Calculated properties

Formula  Symmetry  Functional  Result
YHf5N6  C2/m  r2SCAN meta-GGA  elastic constant (C44) 195 GPa; elastic constant (C55) 192 GPa; elastic constant (C66) 165 GPa; elastic constant (C15) -40.8 GPa; elastic constant (C25) 41.0 GPa; elastic constant (C35) 0.7 GPa
C15H10ClNO4S  P-1  r2SCAN+rVV10  theoretical least direct gap 2.04 eV
C16H11BrO2  P-1  r2SCAN+rVV10  mean Bader charge (C) 0.11 e; mean Bader charge (H) 0.07 e; mean Bader charge (O) -1.20 e; mean Bader charge (Br) -0.10 e
AgOsCl5  C2/c  HSE06 hybrid DFT  theoretical least direct gap 1.80 eV
Ag3(NO3)2(N3)  Cmc21  r2SCAN meta-GGA  mean Bader charge (Ag) 0.75 e; mean Bader charge (N) 0.22 e; mean Bader charge (O) -0.56 e
thallium strontium fluoride TlSrF5  C2/c  r2SCAN meta-GGA  electron mass (normal to the bc plane) 0.73 m_e; electron mass (along c) 0.78 m_e; electron mass (along b) 0.83 m_e
CsRbAl2As2O7  Imm2  r2SCAN shifted to the HSE06 gap  refractive index at 589 nm (along a) 1.72; refractive index at 589 nm (along b) 1.66; refractive index at 589 nm (along c) 1.71
MgPd2Ga2 intermetallic  C2/c  r2SCAN meta-GGA  permittivity at 633 nm (ε1) -8.1; permittivity at 633 nm (ε2) 14
Zr2Ta intermetallic  Cm  r2SCAN meta-GGA  width of hyperbolic range 0.00 eV; mean interband ε2 from 800 to 2500 nm 61
K2CeTe3O12  R-3m  r2SCAN meta-GGA  electrons per atom (filled shells, Te 5s) 0.7; band centre from the valence band top (filled shells, Te 5s) -9.59 eV; electrons per atom (filled shells, Te 5p) 1.2; band centre from the valence band top (filled shells, Te 5p) -5.53 eV; electrons per atom (filled shells, O 2p) 5.0; band centre from the valence band top (filled shells, O 2p) -2.18 eV
YV6Ge6  P6/mmm  r2SCAN meta-GGA  states at the Fermi level 0.28 per eV per atom
ordered Sc3In0.25Al0.75  P4/mmm  r2SCAN meta-GGA  electrons per atom (filled shells, Al 3p) 2.8; band centre from the Fermi level (filled shells, Al 3p) -1.83 eV
BaZrTeO6  P-31c  r2SCAN meta-GGA  bulk modulus 89 GPa
Ba3InSe4Br  I4/mcm  r2SCAN+rVV10  electron mass (in the ab plane) 0.49 m_e; electron mass (along c) 0.44 m_e
Ba2Mg3Zn6 intermetallic  Cmmm  r2SCAN meta-GGA  mean Bader charge (Ba) 1.26 e; mean Bader charge (Mg) 1.15 e; mean Bader charge (Zn) -0.99 e
lanthanum scandium copper arsenide LaScCu2As4  P4mm  r2SCAN meta-GGA  absorption of a small sphere in water (400 to 700 nm) 14 μm²/μm³; absorption of a small sphere in water (700 to 1350 nm) 6.2 μm²/μm³